First-principles data

DD-RSH-CAM run on Li2ZnSiS4 [C2] finished: absorption edge at α = 10 μm⁻¹ = 5.851 eV, reflectance at 589 nm = 13.56 %, RI at 589 nm = 2.166, k (589 nm) = 0.000, RI at 193 nm = 3.520, k (193 nm) = 0.749